Calculated properties

Formula; System; Functional; Remark; Result
silicon (111) passivated with hydrogen except at the sites involved; reaction CH3* + H* → CH4(g) (recombinative desorption) at two neighbouring top atoms (Si-CH3 and Si-H), periodic cell with a 1.15 nm² cross section; transition-state theory on HSE06-D3(BJ)//r2SCAN+rVV10; "r2SCAN+rVV10 missed its lab check on barriers; a state with two lone dangling bonds may have a lower, spin-polarized form"; "log10 of the rate constant of crossing the barrier in s⁻¹ (400 °C) -9.8; log10 of the rate constant of crossing the barrier in s⁻¹ (600 °C) -4.5; log10 of the rate constant of crossing the barrier in s⁻¹ (800 °C) -1.2; log10 of the rate constant of crossing the barrier in s⁻¹ (1000 °C) 1.1"
amorphous SiO₂ with 4.1 OH/nm²; "reaction O-SiH(NMe2)2* → O-SiH(NMeCH2)* + HNMe2 (hydrogen transfer between ligands; following O-H* + SiH(NMe2)3 → O-SiH(NMe2)2* + HNMe2; the grafted Si is bonded to one O of the surface), 1.45 nm² slab cell"; transition-state theory on rev-vdW-DF2//r2SCAN+rVV10; "not checked against measurements; one patch of a glass that a learned potential made; the products lie above the transition state"; "log10 of the rate constant of crossing the barrier in s⁻¹ (100 °C) -18.0; log10 of the rate constant of crossing the barrier in s⁻¹ (200 °C) -11.3; log10 of the rate constant of crossing the barrier in s⁻¹ (300 °C) -7.0; log10 of the rate constant of crossing the barrier in s⁻¹ (400 °C) -4.0"
Ge-terminated Si(001)-(2×1), clean apart from the reaction site, with Ge as the top atomic layer; "reaction SiH2* → SiH* + H* (decomposition of an adsorbed fragment; the group's H moves to a surface Ge atom that is bonded to its site) bridging neighbouring atoms of two dimers in one row (Ge and Ge), 2.36 nm² slab cell"; transition-state theory on HSE06-D3(BJ)//r2SCAN+rVV10; "r2SCAN+rVV10 missed its lab check on barriers; the reference surface relaxed to a lower form"; "log10 of the rate constant of crossing the barrier in s⁻¹ (400 °C) 4.2; log10 of the rate constant of crossing the barrier in s⁻¹ (600 °C) 6.3; log10 of the rate constant of crossing the barrier in s⁻¹ (800 °C) 7.6; log10 of the rate constant of crossing the barrier in s⁻¹ (1000 °C) 8.5"